First-principles data

crystal  space group  case  method  remark  substitution energy [eV]
Ni2AsBi  P-6m2  substitutional Pb on the Bi site, 1 out of 8  DFT (PBEsol)  -  0.07
Si2CGe  P3m1  substitutional Al on the Si site (4-fold site), 1 out of 18  PET-MAD-S 1.6 (machine-learned potential)  -  -0.05
TaWS2Se2  P3m1  Br substituting for S (next to 3 W), 1 in 8  PBE+D3(BJ)  -  1.01
TiS2  I41/amd  substitutional Ga on the Ti site, 1 out of 8  DFT (PBE)  doubtful: it includes the strain energy of another functional's geometry  3.55
kotulskite (PdTe)  -  substitutional Ag on the Pd site, 1 out of 16  r2SCAN+rVV10  doubtful: it includes the strain energy of another functional's geometry  0.71
Mg2SSe  R3m  In substituting for Mg (next to 3 S and 1 Se), 1 in 14  MACE-MPA-0 (machine-learned potential)  -  2.17
Nb2SrBa3O9  P-3m1  substitutional Ca on the Ba site (12-fold site), 1 out of 6  DFT (PBEsol)  -  0.90
Al3Ga3P4Sb2  Pmm2  substitutional Sn on the Sb site (next to 4 Ga), 1 out of 4  PET-MAD-S 1.6 (machine-learned potential)  -  0.95
HfZr3C4  Cmmm  Mo substituting for Hf, under -2.4% of biaxial strain in the (110) plane, 1 in 4  DFT (PBE)  doubtful: it includes the strain energy of another functional's geometry  1.78
Zn2HgCd3S6  Cm  substitutional Mg on the Cd site (site 2 of 3), 1 out of 9  DFT (PBE)  -  -1.62
ordered W0.5Mo0.5Te2  P21/m  substitutional Bi on the W site, 1 out of 4  PET-OMAD-S (machine-learned potential)  doubtful: it includes the strain energy of another functional's geometry  1.93
Mo2WS6  Cm  substitutional Fe on the Mo site (site 2 of 2), 1 out of 6  PBE+D3(BJ)  -  3.06
CuMg3O4  Pm-3m  substitutional Au on the Cu site, 1 out of 4  vdW-DF-C09  doubtful: it includes the strain energy of another functional's geometry  2.39
ZnLi2Si3  Cm  substitutional Al on the Si site (next to 6 Li, 1 Si and 3 Zn), 1 out of 12  optB88-vdW  doubtful: it includes the strain energy of another functional's geometry  0.36
Nowotny–Juza ZnLiN  -  substitutional Cd on the Li site, 1 out of 16  PET-OMAD-S (machine-learned potential)  -  3.61
PtTi7Si8  Pm  substitutional Ga on the Si site (site 1 of 8), 1 out of 16  DFT (PBE)  -  0.32
Al4Ni3Pt  P4/mmm  substitutional Ga on the Ni site (site 1 of 2), 1 out of 12  SevenNet-0 (machine-learned potential)  -  1.44
ordered Sc0.75In0.25N  I4/mmm  substitutional Pb on the In site, 1 out of 4  DFT (PBEsol)  -  2.34
MoWS4  P-6m2  V substituting for Mo, 1 in 4  PBE+D3(BJ)  -  0.09
antiperovskite AuK3O  -  substitutional F on the O site, 1 out of 7  DFT-LDA  doubtful: it includes the strain energy of another functional's geometry  -2.54
CuSrOS  Pm  substitutional As on the S site (next to 1 Cu), 1 out of 8  PET-OMat-S (machine-learned potential)  -  1.22
ordered Si0.5Ge0.5  Pnma  substitutional Sb on the Ge site, 1 out of 16  DFT (PBEsol)  doubtful: it includes the strain energy of another functional's geometry  0.87
CdCa3O4  Cmmm  substitutional P on the O site (next to 5 Ca and 1 Cd), 1 out of 16  MACE-MPA-0 (machine-learned potential)  -  6.19
Chevrel-phase InMo6Se8  -  substitutional S on the Se site (3-fold site), 1 out of 16  SevenNet-l3i5 (machine-learned potential)  -  -0.38
TiZr2N3  P2/m  substitutional Pb on the Zr site (site 3 of 3), 1 out of 8  PET-OMat-S (machine-learned potential)  -  6.28
Al3Cu2Ni  P2/m  substitutional Co on the Ni site, 1 out of 4  r2SCAN meta-GGA  doubtful: it includes the strain energy of another functional's geometry  0.29
GaAl3O6  R-3  Pb substituting for Ga, 1 in 4  r2SCAN meta-GGA  doubtful: it includes the strain energy of another functional's geometry  5.62
HfSnSe4  P-3m1  Te substituting for Se (next to 3 Hf), 1 in 16  MACE-MPA-0+D3(BJ) (machine-learned potential)  -  0.81
ordered Cd0.5Hg0.5Te  P-4m2  substitutional Li on the Cd site, 1 out of 8  DFT (PBEsol)  doubtful  -0.33
rock salt CsCl  Fm-3m  substitutional K on the Cs site, 1 out of 16  r2SCAN+rVV10  doubtful: it includes the strain energy of another functional's geometry  0.19
Zr3NbC4  R-3m  S substituting for C (next to 6 Zr), 1 in 16  WC  doubtful: it includes the strain energy of another functional's geometry  -1.17
ordered Cd0.5Hg0.5S  R3m  substitutional P on the S site (next to 3 Cd and 1 Hg), 1 out of 14  MACE-MPA-0 (machine-learned potential)  -  1.27